Simulation summary

[SCAN] SnPbSi4Ge6 (Pm) (remark: doubtful: it includes the strain energy of another functional's geometry): ΔH_mix relative to SnSi2Ge3 (Pmn21) and PbSi2Ge3 (Pmn21) = 0.935 meV atom⁻¹